An ordered monolayer of the phosphonic acid C10H6F17O3P (R-PO(OH)2 → RPO3H* + ½ H2, R = 1H,1H,2H,2H-perfluorodecyl) on clean Cu(111) (2.6 molecules per nm², 1 per cell) was studied in optB88-vdW on rev-vdW-DF2 geometries (remark: this kind of calculation missed its lab check; such changes were mostly too negative; noisy by about 0.05 eV), where its work function shift ΔΦ on coating equals -0.87 eV.

An ordered monolayer of the thiol C12H26S (R-SH → RS* + H*, R = dodecyl, H* on a surface anion) on clean alpha-Al2O3 (0001) (3.41 molecules per nm², 2 per cell) was studied in rev-vdW-DF2 (remark: this kind of calculation missed its lab check; such changes were mostly too negative), where its change in work function after coating, taken as the vacuum-level step with band bending neglected equals 0.99 eV.

An ordered monolayer of the phosphonic acid C10H6F17O3P (R-PO(OH)2 → RPO3H* + H*, R = 1H,1H,2H,2H-perfluorodecyl, H* on a surface anion) on adsorbate-free monoclinic HfO2(-111) surface (2.29 molecules per nm², 1 per cell) was studied in rev-vdW-DF2 (remark: this kind of calculation missed its lab check; such changes were mostly too negative; protons moved, so the layer isn't quite the equation's product), where its change in work function after coating, taken as the vacuum-level step with band bending neglected equals -0.02 eV.

An ordered monolayer of the sulfonic acid C4H10O3S (R-SO3H → RSO3* + ½ H2, R = butyl) on clean W(110) (3.54 molecules per nm², 1 per cell) was studied in r2SCAN+rVV10 on rev-vdW-DF2 geometries (remark: this kind of calculation missed its lab check; such changes were mostly too negative), where its work function shift ΔΦ on coating equals -3.17 eV.